DFT results

BrI5IrLiRb2 in Cm
functional: hybrid DFT (HSE06)
calculated bandgap energy: 2.66 eV

CHfN3Nb3 in P3m1
functional: hybrid DFT (HSE06)
calculated bandgap energy: 0.00 eV

Br2OTe in Pca21
functional: DD-r²SCANH+SOC
calculated bandgap energy: 2.99 eV

BCNa in P63/mmc
functional: HSEsol
calculated bandgap energy: 1.75 eV

InMg4Zn3 in P4/mmm
functional: r²SCAN+D3(BJ)
calculated bandgap energy: 0.00 eV

Al4S2SeTe in R3m, at 1 GPa
functional: GW (G0W0 from r²SCAN)
calculated bandgap energy: 1.53 eV

AgC2Na in P4/mmm
functional: PBE0
calculated bandgap energy: 2.81 eV

GaSSeTl in R3m
functional: MGGAC
calculated bandgap energy: 1.03 eV